Simulation summary

With DFT (r2SCAN), we obtain for orthorhombic AlPt3Sr3 in Cmcm a bare intraband plasma frequency ħω_p of 2.97 eV, a lowest unscreened intraband plasma energy over electric-field directions of 2.05 eV, a first (lowest) plasmon energy of 11.48 eV, a −ε1/ε2 at 633 nm of 0.32, a solar absorptivity of the opaque material of 44 % and a luminous transmittance T_lum for a 10 nm thin film of 48 %.
Calculations on rhombohedral Ga3La4 in R-3 with DFT (r2SCAN) yield a heat of formation of -0.53 eV atom⁻¹.
With r2SCAN+rVV10, we obtain for monoclinic PuIn2YSe4 in P2/m a principal EFG component Vzz at the Y site of 0.77 ×10²¹ V/m² and an asymmetry parameter of the electric field gradient at Y of 0.11.
Calculations on cubic Cu3Nb3C in Fd-3m with DFT (r2SCAN) yield an average volume of niobium atoms by Bader partitioning of 14.3 Å3, an average volume of copper atoms by Bader partitioning of 13.9 Å3 and an average volume of carbon atoms by Bader partitioning of 10.9 Å3.
With DFT (r2SCAN), we obtain for orthorhombic ZnPd2Mg2Sc in Pmc21 an interband part of Im ε(ω) at a photon energy of 0.5 eV of 88, an interband part of Im ε(ω) at a photon energy of 0.75 eV of 61, an interband part of Im ε(ω) at a photon energy of 1 eV of 39, an interband part of Im ε(ω) at a photon energy of 1.25 eV of 30, an interband part of Im ε(ω) at a photon energy of 1.5 eV of 22 and an interband part of Im ε(ω) at a photon energy of 2 eV of 15.
With DFT (r2SCAN), we obtain for hexagonal GaMgTm in P-62m a bulk modulus K of 68 GPa.
Calculations on tetragonal Ga6AuY in P4/mmm with DFT (r2SCAN) yield an average volume of yttrium atoms by Bader partitioning of 17.9 Å3, an average volume of gold atoms by Bader partitioning of 23.1 Å3 and an average volume of gallium atoms by Bader partitioning of 18.6 Å3.
Calculations on cubic AuNi4Mg in F-43m with DFT (r2SCAN) yield a heat of formation of -0.08 eV atom⁻¹.
With DFT (r2SCAN), we obtain for tetragonal In7Pt2Ce in I4/mmm a magnitude of the Ce spin magnetic moment with spin-orbit coupling of 0.93 Bohr magnetons.
With r2SCAN+rVV10 shifted to the HSE06 gap, we obtain for triclinic C16H10BrNO3 in P-1 an index of refraction at 34° to the b-axis for a wavelength of 589 nm of 1.56, a n (λ = 589 nm, E at 47° to a) of 2.14 and a refractive index at 589 nm at 44° to the c axis of 2.34.
With DFT (r2SCAN), we obtain for hexagonal Nd5Si3C in P63/mcm a cell volume per atom of 25.2 Å3/atom.
With r2SCAN+U, we obtain for Ba4CaCu2Fe4F28 in C2 an elastic constant C44 of 8.6 GPa, an elastic constant C55 of 19.1 GPa, an elastic constant C66 of 21.0 GPa, an elastic constant C15 of 0.5 GPa, an elastic constant C25 of -1.9 GPa and an elastic constant C35 of -3.8 GPa.